DFT results

NbMoS2Se2 (P-6m2), S_Mo[0], 24-atom cell, μi = μi(pure element) by PET-OMAD-S (machine-learned potential) (remark: doubtful: it includes the strain energy of another functional's geometry) → formation enthalpy 4.37 eV
Mn2SnF6 (P-31m), V_Mn[0], 27-atom cell, μi = μi(pure element) by r2SCAN+rVV10 → formation enthalpy 2.44 eV
W2Ag2CuAl3 (P4mm), Cu_W[0] (next to 4 Ag and 8 Al), 32-atom cell, μi = μi(pure element) by r2SCAN+SOC (remark: doubtful: it includes the strain energy of another functional's geometry) → formation enthalpy -0.88 eV
Hf5TiC2N4 (P-3m1), Ti_Hf[0] (site 2 of 3), 36-atom cell, μi = μi(pure element) by HSE06 hybrid DFT (remark: doubtful: it includes the strain energy of another functional's geometry) → formation enthalpy 0.18 eV
MgHfO3 (magnesium hafnate) (R-3), Xe_i[0], 70-atom cell, μi = μi(pure element) by DFT (PBEsol) (remark: doubtful: the cell isn't fully relaxed) → formation enthalpy 9.53 eV
SrLa2AlO (P4/mmm), V_O[0], 30-atom cell, μi = μi(pure element) by SevenNet-l3i5 (machine-learned potential) → formation enthalpy 6.28 eV
HfRh3Ge2 (P63/mmc), neutral Rh vacancy (14-fold site), 36-atom cell, from the pure elements by r2SCAN+D3(BJ) → formation enthalpy 2.09 eV
CaLa2Se4 (P2/m), Ca_La[0] (site 1 of 2), 28-atom cell, μi = μi(pure element) by MACE-MPA-0+D3(BJ) (machine-learned potential) → formation enthalpy 0.95 eV
Hf4ZrS9Se (P3m1), V_Hf[0] (site 2 of 4), 60-atom cell, μi = μi(pure element) by rVV10 (remark: doubtful: the cell, or its vacuum, may be too small for this result) → formation enthalpy 5.95 eV
NaBaNb2O6 (Cmmm), O_i[0], 30-atom cell, μi = μi(pure element) by r2SCAN meta-GGA → formation enthalpy -1.20 eV
Sb2STe2 (Cm), neutral Sb vacancy (site 4 of 4), 30-atom cell, from the pure elements by optB88-vdW (remark: doubtful: it includes the strain energy of another functional's geometry) → formation enthalpy 1.77 eV
TlSnCl3 (thallium tin trichloride) (P-1), Kr_i[0], 30-atom cell, μi = μi(pure element) by r2SCAN+SOC (remark: doubtful: it includes the strain energy of another functional's geometry) → formation enthalpy 1.08 eV
CaB2N4H16 (C2/m), N_i[0], 69-atom cell, μi = μi(pure element) by SCAN+rVV10 (remark: doubtful: it includes the strain energy of another functional's geometry) → formation enthalpy 0.67 eV
MgCuP (F-43m), V_P[0], 24-atom cell, μi = μi(pure element) by r2SCAN meta-GGA (remark: doubtful) → formation enthalpy 2.09 eV
LaZnGa3 (I4mm), neutral La-on-Zn antisite, 25-atom cell, from the pure elements by DFT (PBEsol) → formation enthalpy 2.77 eV
TiAgCu4 (F-43m), neutral Ti vacancy, 24-atom cell, from the pure elements by HSE06 hybrid DFT (remark: doubtful: it includes the strain energy of another functional's geometry) → formation enthalpy 1.62 eV
ordered GeS0.25Te0.75 (Cm), V_Te[0] (site 1 of 4), 32-atom cell, μi = μi(pure element) by HSE06 hybrid DFT → formation enthalpy 1.72 eV
NbRu3Ge2 (P4/mmm), neutral Ge-on-Nb antisite, 24-atom cell, from the pure elements by r2SCAN meta-GGA (remark: doubtful) → formation enthalpy -0.02 eV
Cu2TeBr6 (R-3), V_Cu[0], 36-atom cell, μi = μi(pure element) by HSE06+D3(BJ) (remark: doubtful: it includes the strain energy of another functional's geometry) → formation enthalpy 0.93 eV
Ta3NbC2N2 (P3m1), C_N[0] (next to 4 Ta), 32-atom cell, μi = μi(pure element) by AM05 (remark: doubtful: it includes the strain energy of another functional's geometry) → formation enthalpy 1.94 eV
FeIr4Co3 (I4/mmm), Fe_Ir[0], 32-atom cell, μi = μi(pure element) by r2SCAN meta-GGA → formation enthalpy -0.38 eV
LaZnHfAs3 (P2_1/m), V_La[0], 24-atom cell, μi = μi(pure element) by r2SCAN meta-GGA → formation enthalpy 5.77 eV
La4As2SbBi (P2/m), V_La[0] (next to 3 As, 2 Bi and 1 Sb), 32-atom cell, μi = μi(pure element) by HSE06 hybrid DFT (remark: doubtful: it includes the strain energy of another functional's geometry) → formation enthalpy 6.35 eV
Ta4IrCo (P4/mcc), Co_Ir[0], 24-atom cell, μi = μi(pure element) by r2SCAN meta-GGA → formation enthalpy 0.70 eV
Ca5Mg (P-62m), neutral Mg vacancy, 36-atom cell, Ca-rich by r2SCAN+D3(BJ)-ATM (remark: doubtful: it includes the strain energy of another functional's geometry) → formation enthalpy 1.42 eV
Ba3Zn4Ge2 (C2/m), B_i[0], 27-atom cell, μi = μi(pure element) by SCAN+rVV10 (remark: doubtful: it includes the strain energy of another functional's geometry) → formation enthalpy 1.86 eV
Cd4SSe2Te (Amm2), Te_i[0], 32-atom cell, μi = μi(pure element) by TM (remark: doubtful: it includes the strain energy of another functional's geometry) → formation enthalpy 1.31 eV
Ti3GaC (Cmmm), Ti_i[0], 30-atom cell, μi = μi(pure element) by BEEF-vdW (remark: doubtful: it includes the strain energy of another functional's geometry) → formation enthalpy 2.51 eV
CeNi9Si2 (I4_1/amd), Si_Ni[0] (10-fold site), 24-atom cell, μi = μi(pure element) by r2SCAN+rVV10 (remark: doubtful: it includes the strain energy of another functional's geometry) → formation enthalpy -0.76 eV
CoNi2Sb (P4/mmm), V_Sb[0], 32-atom cell, μi = μi(pure element) by r2SCAN meta-GGA → formation enthalpy 1.17 eV
VNiGa (I4mm), Ni_V[0], 27-atom cell, μi = μi(pure element) by HSE06 hybrid DFT (remark: doubtful: it includes the strain energy of another functional's geometry) → formation enthalpy 0.65 eV
Pt7Ag5 (Pmm2), neutral Pt-on-Ag antisite (next to 5 Ag and 7 Pt), 36-atom cell, Pt-rich by r2SCAN meta-GGA → formation enthalpy 0.14 eV